- amorphous In-Ga mixed oxide with a molar In-to-Ga ratio of 1:1, Ga atom (bonded to 4 O; 3.45 Å from the defect) at interstitial H (charge -1; as a hydroxyl; nearest metals Ga at 2.6 Å, In at 2.6 Å, In at 2.6 Å, Ga at 3.1 Å and In at 3.2 Å): r2SCAN meta-GGA (remark: not checked against measurements; a learned potential made the glass; it may ionize in a larger cell; metals trap two of the electrons, and in HSE06 such forms are almost never as stable as charge +1; includes a lasting rearrangement of the glass; without the cell's charged background, about 0.2 eV higher per unit of positive charge; with the core hole its sign may differ) initial-state Ga 1s core-level binding energy shift relative to the Ga average in the defect-free film 0.32 eV, initial-state ΔBE(Ga 1s) vs. the same atom without the defect 0.08 eV
- an extra O atom in amorphous Ru80P20, in one cell, at the highest saddle of the easiest endless path, with nearby atoms Ru 1.95, Ru 2.00, Ru 2.03, Ru 2.06 Å away, without zero-point energy: RPBE on rescaled r2SCAN geometries (remark: not checked against measurements; a most stable site has a host atom moved to another place, and a lower one may have been missed; for H in metallic glasses such barriers are mostly above the measured ones; a learned potential made the glass) activation barrier for diffusion 1.41 eV
- (001)-oriented ferroelectric BaTiO3 film (P4mm) sandwiched between short-circuited VN(001) electrodes, thickness 16 cation planes, terminations TiO2 (bottom) and BaO (top), VN (rock salt) strained to fit the film, ideal abrupt interfaces, single domain: PBEsol on r2SCAN+rVV10 geometries (remark: not checked against measurements) up-polarity energy with respect to down polarity 0.02 J/m²
- rutile O2Sn (P42/mnm), N atom occupying an O lattice site adjacent to a Zn atom occupying a Sn lattice site, charge 0, spin 1/2, about C1 symmetry, nucleus: N with 1 O at 1.34 Å and 2 Sn at 2.16 to 2.17 Å, part of the defect and with the most spin: HSE06 hybrid DFT (remark: the sign means little, as η is near 1) ¹⁴N nuclear quadrupole coupling constant 4.01 MHz, EFG asymmetry (Vxx − Vyy)/Vzz 1
- amorphous In-Zn mixed oxide with a molar In-to-Zn ratio of 1:2, O atom (bonded to 1 In and 3 Zn; 1.57 Å from the defect) at an O vacancy (charge +2; the missing O was bonded to 2 In and 2 Zn; nearest metals Zn at 1.7 Å, In at 2.2 Å, In at 2.3 Å, Zn at 2.9 Å and Zn at 3.2 Å): HSE06 on r2SCAN geometries (remark: such values missed their lab check; a learned potential made the glass) oxygen-17 quadrupolar coupling C_Q 1.84 MHz
- HfO4Zr (Pc), Si atom occupying a Hf lattice site adjacent to a W atom occupying a Hf lattice site, polar orthorhombic phase, Hf and Zr in alternate (001) planes, charge -1, spin 3/2, about C1 symmetry, nucleus: Si with 4 O at 1.65 to 1.68 Å, part of the defect, 3.91 Å from the atom with the most spin: DD-PBE0 on HSE06 geometries (remark: the isotropic part lacks core polarization) isotropic HFCC of ²⁹Si -0.48 MHz, ²⁹Si anisotropic hyperfine parameter b (with A∥ = a + 2b) -0.23 MHz
- HCOOH adsorbed on Ir(211) precovered with 1.6 hfac per nm², 1.82 nm² cell, hfac: hexafluoroacetylacetonate: optB88-vdW//rev-vdW-DF2 (remark: the same calculation in rev-vdW-DF2 missed its lab check on clean surfaces; the clean surface's cell may differ in width) adsorption energy difference from the bare surface (positive if weaker) -0.32 eV
- thermal ALD of CuAl2 on Al/Cu-terminated θ-CuAl2(101) from [Cu(Me-amd)]2, then Al(CH3CH(CH2)CH3)3, doses: 10 Pa for 2 s then 100 Pa for 10 s, with 5 s purges, Me-amd: N,N'-dimethylacetamidinate: a mean-field microkinetic model on RPBE//rev-vdW-DF2 (worse than guessing on published processes) (remark: this model missed its lab check; growth from the precursor alone may be false; the precursor already loosens a ligand as it lands; the model has no sink for the precursor's carbon, so any that stays limits growth; saturation is unsure, as dense layers rebuild the surface; unlimited, CVD-like growth from an endless supply of gas, off the film's composition, with solid AlN favoured; not yet steady) net Al loading per cycle at T = 400 °C 0.00 atoms/nm², net Cu loading per cycle at T = 400 °C 2.0 atoms/nm²
- gas-phase dissociative ionization e⁻ + NiF(iPr-amd) → Ni(iPr-amd)⁺ + F + 2 e⁻, iPr-amd: N,N'-diisopropylacetamidinato: ωB97M-V//ωB97X-D3(BJ) (remark: not checked against measurements) Eth (thermochemical, 0 K) 11.32 eV
- (-111) facet of monoclinic ZrO2, bare before replacement of O by 2 F at 3.0 nm⁻², recoil ejection of Zr from the surface, outward kick perpendicular to the surface on the Zr atom (4 Zr-O plus 3 Zr-F surface bonds, 1.76 Å below the top atom), 1.33 nm² supercell at 0 K: r2SCAN meta-GGA mean zirconium-oxygen bond length to the surface before the kick 2.10 Å, mean zirconium-fluorine bond length to the surface before the kick 2.24 Å, Bader charge on the kicked Zr atom before the kick 2.72 e, average QTAIM charge of the F atoms directly bonded to it before the impulse -0.77 e, average QTAIM charge of the O atoms directly bonded to it before the impulse -1.31 e
- zircon-type O4SiZr, H hopping between interstitial positions, path: the lowest for long-range travel, charge -1: DFT (PBEsol) (remark: not checked against measurements) minimum eigenvalue of ΔPij = Pij(saddle) − ⟨Pij(ground state)⟩, averaged over orientations, P being the elastic dipole tensor (positive for expansion) -6.5 eV, ΔP2 (ΔP1 ≤ ΔP2 ≤ ΔP3), principal values of the saddle-point elastic dipole minus the orientation-averaged ground-state dipole, positive = expansive -1.7 eV, max. principal value of the migration dipole tensor, transition state minus orientational average of the ground state (> 0 for expansion) 3.1 eV
- C substituting for O, with H added, near the a-Al2O3/a-InGa3Zn2O8 interface, in the amorphous InGa3Zn2O8, 1.0 Å away from interface 1: HSE06 hybrid DFT (remark: one site in one model; includes a wider rearrangement of the stack; an unsure charge correction; the passivant doesn't stay bonded at the defect; its depth differs with its charge; not checked against measurements) H binding energy relative to interstitial H 5.5 Å into a-InGa3Zn2O8, positive if bound, EF at the VBM of a-InGa3Zn2O8 0.06 eV, Eb(H) referenced to H interstitial 5.5 Å inside a-InGa3Zn2O8, bound > 0, EF = midgap of a-InGa3Zn2O8 0.06 eV, Eb(H) referenced to H interstitial 5.5 Å inside a-InGa3Zn2O8, bound > 0, EF = EC of a-InGa3Zn2O8 0.06 eV
- amorphous Ga-Zn mixed oxide with a molar Ga-to-Zn ratio of 1:5, O atom (bonded to 4 Zn; 2.92 Å from the defect) at an O vacancy (charge +2; the missing O was bonded to 1 Ga and 2 Zn; nearest metals Zn at 2.2 Å, Zn at 2.3 Å, Ga at 2.7 Å, Ga at 3.1 Å and Zn at 3.3 Å): r2SCAN meta-GGA (remark: such values missed their lab check; a learned potential made the glass; includes a lasting rearrangement of the glass) oxygen-17 quadrupolar coupling C_Q 4.53 MHz, electric-field-gradient (EFG) asymmetry η 0.66
- amorphous mixed oxide of indium, gallium and zinc in the atomic proportions 5:1:6, Zn atom (bonded to 5 O; 3.24 Å from the defect) at interstitial H (charge -1; as H on metal; nearest metals In at 1.8 Å, Ga at 2.2 Å, Zn at 2.6 Å, Zn at 2.7 Å and Ga at 2.9 Å): r2SCAN meta-GGA (remark: such values missed their lab check; a learned potential made the glass; usually not the lowest form at this charge) C_Q(⁶⁷Zn) 13.5 MHz, electric-field-gradient (EFG) asymmetry η 0.27
- melt-quenched amorphous InGaZnO4 (quench rate 3 K/ps), In atom (bonded to 6 O; to 5 O without the defect; 2.50 Å from the defect) at interstitial H (charge -1; as a hydroxyl; nearest metals Zn at 2.5 Å, In at 2.5 Å, Zn at 2.5 Å, In at 2.6 Å and Zn at 2.6 Å): HSE06 on r2SCAN geometries (remark: such values missed their lab check, which had only other elements; a learned potential made the glass; it may ionize in a larger cell; metals trap two of the electrons, and in HSE06 such forms are almost never as stable as charge +1; includes a lasting rearrangement of the glass) quadrupole coupling constant C_Q of ¹¹⁵In -197 MHz
- amorphous In-Zn oxide (In:Zn = 1:5), Zn atom (bonded to 3 O; to 4 O without the defect; 3.51 Å from the defect) at an O vacancy holding one H (charge -1; as H on metal; the missing O was bonded to 1 In and 3 Zn; nearest metals Zn at 1.9 Å, Zn at 2.0 Å, Zn at 2.1 Å, In at 2.6 Å and Zn at 3.1 Å): LAK on r2SCAN geometries (remark: such values missed their lab check; a learned potential made the glass; metals trap two of the electrons, and in HSE06 such forms are almost never as stable as charge +1) C_Q(⁶⁷Zn) 13.8 MHz
- InP (F-43m), In recoil, struck atom bonded to 4 P, 144 atoms per cell, 0 K, momentum transfer along [-1 -0.72 0.65], 11° off the direction to a bonded atom, P lying 2.5 Å downrange at a lateral offset of 0.5 Å: r2SCAN molecular dynamics (remark: not checked against measurements; from the kinematics of one head-on collision with a free atom) E_min of H ions to transfer Ed (any surviving defect) 475 eV, E_min of He ions to transfer Ed (any surviving defect) 126 eV, E_min of B ions to transfer Ed (any surviving defect) 52.1 eV, E_min of F ions to transfer Ed (any surviving defect) 33.7 eV, E_min of Ar ions to transfer Ed (any surviving defect) 21.4 eV, E_min of As ions to transfer Ed (any surviving defect) 17.2 eV
- HfSiO4 in the amorphous state, reaction Si-O + HBr → Si-Br + H-O of one molecule with one Si-O bond, for one 1.61 Å Si–O bond chosen for a low-energy transition state, attacked Si bonded to 4 O, leaving O bonded to 1 Si and 1 Hf with a bond angle of 109°: PBE0-D3(BJ) on r2SCAN+rVV10 geometries (remark: barely checked against measurements; a learned potential made the glass; other bonds change too; probably about 0.2 eV too low, to judge by coupled cluster on molecules; the search is unsure in glasses with a metal; the attacked bond doesn't fully break; a higher saddle may lie on the way) energy of the transition state with respect to the separated reactants (free molecule and glass) 0.26 eV
- Co/Si-terminated CoSi2(110) slab with Br substituted for one of its top-layer Si atoms, relaxed Br position: off-site: r2SCAN+rVV10 on rescaled rev-vdW-DF2 geometries (remark: the same calculation in rev-vdW-DF2 missed its lab check on pure metals) Br_Si defect formation energy with chemical potentials fixed by gas-phase HBr minus ½ H2 for Br and the elemental solid for Si 0.00 eV, segregation energy relative to the equivalent site 3.8 Å below the surface (negative if this site is favored) -3.70 eV
- amorphous SiO2 with an areal fluorine density of 4.1 atoms/nm², etch step (*O)3SiF + HCl(g) → (*O)2SiClF + *OH (HCl breaking the Si-O back bond), at the silicon atom that originally has one 1.56 Å Si-F bond and 1.61, 1.62 and 1.64 Å Si-O bonds, losing the 1.64 Å bond, 1.45 nm² per cell: transition-state theory on HSE06-D3(BJ)//r2SCAN+rVV10 with a CCSD(T) cluster correction (remark: r2SCAN+rVV10 missed its lab check on barriers; one patch of a glass that a learned potential made; one site of one small amorphous model; the surface is metastable, as it has a lower form) log10 of the elementary-step rate per free surface site in s⁻¹ from the gas at p = 1 Torr and T = 25 °C -22.9, log10 of the elementary-step rate per free surface site in s⁻¹ from the gas at p = 1 Torr and T = 250 °C -12.1, log10 of the elementary-step rate per free surface site in s⁻¹ from the gas at p = 1 Torr and T = 600 °C -6.3, log10 of the rate constant in s⁻¹ for passage from the adsorbed state through the TS at 25 °C -18.4, log10 of the rate constant in s⁻¹ for passage from the adsorbed state through the TS at 250 °C -5.8, log10 of the rate constant in s⁻¹ for passage from the adsorbed state through the TS at 600 °C 0.8
- amorphous Ga-Zn mixed oxide with a molar Ga-to-Zn ratio of 1:1, O atom (bonded to 1 Ga and 2 Zn; 3.27 Å from the defect) at an O vacancy (charge +2; the missing O was bonded to 3 Ga; nearest metals Ga at 1.8 Å, Ga at 1.8 Å, Ga at 2.3 Å, Zn at 3.3 Å and Zn at 3.4 Å): HSE06 on r2SCAN geometries (remark: such values missed their lab check; a learned potential made the glass; includes a lasting rearrangement of the glass) oxygen-17 quadrupolar coupling C_Q 4.54 MHz
- Al3Ru2 (I4/mmm), freestanding nanowire (growth direction [100], diameter 0.63 nm), wire stoichiometry Al4Ru3, 7 atoms in the 1D unit cell: r2SCAN meta-GGA (remark: this method missed its lab check on elements' work functions; magnetic here, unlike the bulk, perhaps spuriously) WF 3.88 eV
- Ni2Si (Pnma), unsupported (010) film with a thickness of 0.74 nm, made, thickness of 4 atomic planes: PBEsol on rescaled r2SCAN geometries electronic density of states at the Fermi energy, N(EF) 0.714 states/(eV atom)
- Mo(110)-(2×1)-O (θ = 1/2, 3-fold hollow sites), C atom (in C12H27HfO3; bonded to 3 H and C; one of 9 alike) of reacted Hf(OtBu)4 (split into C12H27HfO3 (on O) and C4H9O (on Mo)), surface coverage 0.55 nm⁻²: r2SCAN ΔSCF on r2SCAN+rVV10 geometries (remark: its lab check passed, but had no case like this; other products may be lower) binding energy of the C 1s photoemission line (zero at the Fermi level, calibrated using one measured line) 284.59 eV
- GaSb, H atom occupying a Sb lattice site, q = 0, H displaced into an interstitial–vacancy-like geometry, n_def = 1 × 10²⁰ cm⁻³: PBEsol (partly with r2SCAN force constants) + T-matrix and Boltzmann transport (remark: the same calculation in r2SCAN missed its lab check; from a small supercell, whose images affect the defect strongly; the host's gap nearly or wholly closes in this functional; rough, as an atom is too loosely held to be harmonic) LTC at 300 K with the defect modelled solely by its mass difference ΔM 21.8 W m⁻¹ K⁻¹, LTC at 300 K with the defect modelled solely by changes in interatomic force constants 6.48 W m⁻¹ K⁻¹
- the aqueous cleavage of the Si-N bond of Si(NH2)(OH)2-NH2 (a cluster model of silicon nitride) by H2F3⁻, 3 further explicit waters, etchant at 1 mol/L, associative path: r2SCAN-D4/SMD//B3LYP-D4 (remark: this method missed its lab check) G(reactant complex) − G(separated reactants) at 25 °C -26.7 kJ mol⁻¹, G_rel of the Si–F bond-forming, H-transfer transition state TS1 (25 °C, zero at separated reactants) 6.7 kJ mol⁻¹, Gibbs energy change from the separated reactants to the first intermediate (adduct) at 25 °C -48.7 kJ mol⁻¹, second-intermediate free energy referenced to the free reactants (adduct, 25 °C) -51.3 kJ mol⁻¹, Gibbs energy of the Si–N cleavage/H-transfer transition state TS2 at 25 °C relative to the reactants at infinite separation -34.7 kJ mol⁻¹, Gibbs free energy change from the separated reactants to the product complex at 25 °C -82.4 kJ mol⁻¹
- gaseous ScCl2(py), name: dichloro(pyridine)scandium: ωB97M-V//ωB97X-D3(BJ) (remark: not checked against measurements; a ground state's spin is unsure) electron affinity E(optimized neutral) − E(optimized anion) 1.22 eV
- W (Im-3m), ordered alloy with Ca substituting for 1 of 16 W atoms, W15Ca (Pm-3m), neutral cell, [100] uniaxial tension with lateral and shear stresses relaxed: r2SCAN meta-GGA (remark: not checked against measurements; earlier instabilities weren't tested) ideal tensile strength (first maximum of the true stress) 27.7 GPa, ε_eng at peak tensile stress 15 %, relative change in theoretical tensile strength σth vs. the pure host -14.4 %
- amorphous In-Ga mixed oxide with a molar In-to-Ga ratio of 2:1, O atom (bonded to 3 In and 1 Ga; 3.16 Å from the defect) at an O vacancy (charge +2; the missing O was bonded to 2 In and 2 Ga; nearest metals In at 1.8 Å, Ga at 2.1 Å, In at 2.2 Å, Ga at 2.6 Å and Ga at 3.4 Å): r2SCAN meta-GGA (remark: such values missed their lab check; a learned potential made the glass; includes a lasting rearrangement of the glass; the sign means little, as η is near 1) oxygen-17 quadrupolar coupling C_Q 2.56 MHz, electric-field-gradient (EFG) asymmetry η 0.92
- amorphous Ga-Zn oxide (Ga:Zn = 1:2), O atom (bonded to 3 Zn; 3.10 Å from the defect) at an O vacancy (charge 0; the missing O was bonded to 1 Ga and 3 Zn; nearest metals Zn at 1.4 Å, Zn at 1.8 Å, Zn at 1.8 Å, Ga at 3.2 Å and Zn at 3.2 Å): LAK on r2SCAN geometries (remark: such values missed their lab check; a learned potential made the glass; includes a lasting rearrangement of the glass) oxygen-17 quadrupolar coupling C_Q 4.43 MHz
- bare Si(100) with asymmetric dimers in a p(2×2) arrangement, reaction HfCp(NMe2)3 → Hf(C5H5)(NMe2)2* + NMe2* (dissociative adsorption), 1.18 nm² surface cell: RPBE//r2SCAN+rVV10 (remark: r2SCAN+rVV10 missed its lab check on barriers; a barrierless path may exist; a higher saddle may lie on the way; a lower path may exist; the saddle covers only a later part of the step) overall barrier height, largest energy difference between any state and a later, higher one 0.08 eV
- 4H-CSi (P63mc), Ge atom occupying a Si lattice site adjacent to a Mg atom occupying a Si lattice site, first defect on the hexagonal (h) and second on the cubic (k) Si site, net magnetic moment 1 μB when the charge is -1 and 0 μB when it is -2: HISS (remark: the pair isn't bound at some charges; such barriers missed their lab check, and real ones can be far lower) Eb,n (classical, CC diagram, q = -1 before capture) 1.39 eV, Marcus barrier for electron capture in charge state -1 1.61 eV, nonradiative hole capture barrier in the Marcus approximation, charge state -2 before capture 0.56 eV